With HSE, we obtain for Sr2Te7O16 [P3] a calculated electronic band gap of 4.5 eV.